Calculated properties

Calculations on Eu3HF5 (space group Imm2) with r2SCAN meta-GGA yield a V/N of 16.1 Å^3/atom.